First-principles data

Formula  Symmetry  System  Functional  Remark  Result
RbCs3As4O8  Pm  -  PBEsol  -  volume 21.6 Å³ per atom
Remeika phase Sn13Co4La3  -  neutral Sn-site vacancy (12-fold site), 40-atom supercell, elemental reference states  LAK  doubtful: it includes the strain energy of another functional's geometry  formation energy -1.15 eV
MoTiN  I4_1md  (110)-oriented surface, film thickness 5.9 Å  r2SCAN  -  average nearest-neighbor distance 1.976 Å; height difference between the highest and lowest nuclei in the film 4.524 Å; smallest interatomic separation 1.866 Å
NbTa2P3  Amm2  (010)-oriented surface, film thickness 4.9 Å  r2SCAN  doubtful: the cell's symmetry or starting geometry may have kept it from a lower structure  work function φ 4.30 eV
nickel diantimonide (NiSb2)  Pnnm  (010)-oriented surface, film thickness 12.7 Å  SevenNet-l3i5 (machine-learned potential)  -  surface formation energy 0.63 J m-2
Cu2AuAsSe4  P-42m  -  PBE  -  formation enthalpy -0.06 eV per atom
In2CTe  R3m  (11-20) surface, 7.9 Å film  PBEsol+D3(BJ)  -  ionisation energy 4.76 eV
Al2PAs  R3m  (11-20)-oriented surface, film thickness 5.9 Å  r2SCAN  doubtful: it includes the strain energy of another functional's geometry  surface formation energy 1.00 J m-2
In2AlAs2Sb  P3m1  (11-20) surface, 6.5 Å film  PBE  -  ionisation energy 4.98 eV
rock-salt InN  Fm-3m  (001) surface, 7.0 Å film  r2SCAN  -  density of states within about 0.2 eV of the Fermi energy 0.122 states/eV per atom
CuSnPF  P4/mmm  neutral Cu-site vacancy, supercell size: 32 atoms  PBE  -  density of states within about 0.4 eV of the Fermi energy 0.173 states/eV per atom
Hf2TiNb2C2N3  Imm2  -  r2SCAN  -  mean interatomic distance between hafnium and its 6 nearest neighbouring atoms 2.238 Å